We ran PBE on YScAl2Ga2N6 [Pmm2] and found that its mh* (harmonic average over directions) is 0.483 m_0.
When indium at the hafnium position in HfSiO4 [P6_3mc] (25% In-doped) is calculated with PBE, the mean distance between the dopant and its 4 nearest neighbours is 2.051 Å and the atomic volume change ΔΩ/Ω0 is -2.520 %.